Within DFT-PBEsol, orthorhombic Na2Pt3O4 [Immm] is found to have a volume of 12.6 Å³/atom.
Zr2CoPtCu2Al2 [P-4m2] was studied in DFT-PBEsol, where its volume equals 14.9 Å³/atom.
Within DFT (r2SCAN), rhombohedral Ag3CuSe2 [R32] is found to have a volume of 21.2 Å³/atom.
monoclinic Cr2W5 [C2/m] (+2.4% biaxial strain in the (010) plane) was studied in DFT-PBEsol, where its volume equals 15.0 Å³/atom.
Within rev-vdW-DF2, monoclinic As4Se2S3 [C2/c] is found to have a volume of 25.2 Å³/atom.
Within hybrid DFT (HSE06), hexagonal SrAg3Al2 [P6/mmm] is found to have a volume of 21.0 Å³/atom.
Within DFT (r2SCAN), KRhF6 [R-3] (-1% biaxial strain in the (10-10) plane) is found to have a volume of 13.9 Å³/atom.
monoclinic HgBiSb [C2/m] was studied in DFT (r2SCAN), where its volume equals 31.5 Å³/atom.